Calculated properties

hybrid DFT (HSE06) gives tetragonal Ti5CN4 (I4/mmm) a computed energy gap of 0.00 eV.

optB88-vdW predicts that hexagonal Hf4AlC2Te (P-6m2) has a density of states N(E) averaged over approximately E_F ± 0.2 eV of 0.207 states/eV per atom.

r²SCAN+rVV10 gives tetragonal Co4PtNi4 (I4/mmm) (remark: doubtful: it includes the strain energy of another functional's geometry) a formation energy per atom of -0.05 eV per atom.

DFT (PBEsol) gives germanium-site aluminum (AlGe) (site 5 of 7) in monoclinic Ge7C5 (Cm) (1 out of 21) a density of states N(E) averaged over approximately E_F ± 0.4 eV of 0.133 states/eV per atom.

hybrid DFT (HSE06) gives the (100) surface of HPN2 (P212121) (7.0 Å film) (remark: doubtful: it includes the strain energy of another functional's geometry) a surface energy γ of 2.13 J m⁻².

PET-OMAD-S (machine-learned potential) predicts that monoclinic CuGe2As3 (Cc) has a K_0 of 68 GPa.

vdW-DF-cx gives a thin film exposing the (101) face of Ti3Mo2Zn (t_film ≈ 9 Å, surface ∥ parent {310}_cubic, outermost Ti → Zr) a computed energy gap of 0.00 eV.

vdW-DF3-opt1 predicts that hexagonal CaCu2Ge (P63/mmc) has a density of states N(E) averaged over approximately E_F ± 0.4 eV of 0.370 states/eV per atom.

HISS gives a (10-10) slab of hexagonal Nb2FeGa3 (P63/mmc) (8.7 Å thick film) (remark: doubtful) an electron work function of 4.24 eV.

hybrid DFT (HSE06) predicts that the (10-10) surface of Pt3Bi4Te2 (P31m) (18.3 Å film) has a density of states N(E) averaged over approximately E_F ± 0.2 eV of 0.361 states/eV per atom.

DFT (r2SCAN) gives a neutral platinum antisite on the boron site (PtB) in trigonal ordered Sr0.5Ca0.5Pt4B (P-31m) (36-atom supercell, elemental reference states) an E_form of 3.42 eV.

DFT (PBEsol) predicts that nitrogen-site phosphorus (PN) in orthorhombic Ti3ZnN (Cmcm) (1 out of 6) has a density of states N(E) averaged over approximately E_F ± 0.4 eV of 0.712 states/eV per atom.

DFT (r2SCAN) predicts that a neutral platinum vacancy defect (VPt) (site 3 of 4) in tetragonal Mg2RuPt9 (P4/mmm) (24-atom supercell, elemental reference states) has an E_form of 1.66 eV.

hybrid DFT (HSE06) predicts that a (001) slab of orthorhombic ordered Cs0.5Li0.5I (Immm) (8.6 Å thick film) has a computed energy gap of 4.48 eV.

DFT (LDA) predicts that a neutral tin vacancy defect (VSn) (site 2 of 3) in monoclinic ordered Sn0.1875Ge0.8125 (Cm) (Sn-rich case, periodic cell with 32 atoms) (remark: doubtful: it includes the strain energy of another functional's geometry) has an E_form of 1.72 eV.

DFT (r2SCAN) predicts that mercury-site cadmium (CdHg) in monoclinic BeHg2Te3 (Cm) (1 out of 12) has a lattice parameter along the a axis of 7.645 angstrom, a b lattice parameter of 13.20 angstrom, a unit cell dimension c of 7.230 angstrom, an average of the 4 shortest interatomic distances from the doping site of 2.835 angstrom and a change in average atomic volume of 0.015 %.

DFT (r2SCAN) predicts that Na substituting for Ca in a sheet of CaFAt (1 in 8) (remark: doubtful) has an electron work function of 5.97 eV.

DFT (r2SCAN) gives a (001) slab of tetragonal Sc5Bi4Se (I4/mmm) (14.6 Å thick film) an electron work function of 3.91 eV.

PBEsol+D3(BJ) gives a sheet of Ga3TeSeS (Cm) (2 layers) a computed energy gap of 1.15 eV.

hybrid DFT (HSE06) predicts that sulfur-site antimony (SbS) (site 3 of 5) in monoclinic Pb3Zn2S5 (Cm) (1 out of 15) has a computed widest band gap in the vicinity of the Fermi level of 0.953 eV, a computed energy gap between occupied and unoccupied states of 0.000 eV and a max. atomic spin moment m_s of 0.266 μB.

DFT (r2SCAN) gives hexagonal Ti4SnC2Se (P-6m2) a formation energy per atom of -1.04 eV per atom.

DFT (r2SCAN) predicts that cubic Zr4AsN3 (Pm-3m) has a mass density of 6.981 g/cm^3, an average nearest-neighbor distance of 2.429 angstrom, a lattice parameter along the a axis of 4.858 angstrom, an average distance between N and its 6 nearest neighbours of 2.429 angstrom and an average distance between As and its 6 nearest neighbours of 2.429 angstrom.

HSE12s gives a neutral antimony vacancy defect (VSb) in monoclinic Sc4SbS2 (P21/m) (28-site supercell) a density of states N(E) averaged over approximately E_F ± 0.4 eV of 0.492 states/eV per atom.

DFT (PBEsol) gives a (100) slab of tetragonal MgPt5Ag2 (I4/mmm) (5.9 Å thick film) an electron work function of 5.08 eV.

DFT (LDA) gives Zn substituting for Cu in Ca3Cu2 (P4/mbm) (1 in 12) a density of states N(E) averaged over approximately E_F ± 0.4 eV of 0.687 states/eV per atom.

hybrid DFT (HSE06) gives a (100) slab of tetragonal CaPtSiGe2 (I4mm) (4.4 Å thick film) a computed energy gap of 0.00 eV.

vdW-DF-C09 predicts that an isolated sheet of rhombohedral LaBr2 (R3m) (2-layer stack) has a density of states N(E) averaged over approximately E_F ± 0.2 eV of 1.419 states/eV per atom.

r²SCAN-L gives monoclinic ordered In0.2Ga0.2Al0.6As (Cm) (remark: doubtful: it includes the strain energy of another functional's geometry) a formation energy per atom of -0.51 eV per atom.

DFT (r2SCAN) predicts that cobalt-site aluminum (AlCo) in hexagonal CoWP2 (P63/mmc) (1 out of 8) has a lattice parameter along the a axis of 3.316 angstrom, a unit cell dimension c of 11.20 angstrom, an average of the 6 shortest interatomic distances from the doping site of 2.386 angstrom and a change in average atomic volume of 2.008 %.

SCAN+rVV10 predicts that the (010) surface of Ag2TlAsS4 (I222) (13.6 Å film) (remark: doubtful: the cells may differ in a second way, such as a distortion that only some of them made, so their differences needn't come from the stated change) has a computed energy gap of 1.21 eV.

r²SCAN+SOC gives a neutral zinc vacancy defect (VZn) (site 1 of 5) in tetragonal TiAg3Zn12 (P4/mmm) (32-site supercell) a density of states N(E) averaged over approximately E_F ± 0.4 eV of 0.326 states/eV per atom.

DFT (PBEsol) predicts that orthorhombic Ba2In (Pnma) has an average volume per atom of 41.3 Å3/atom.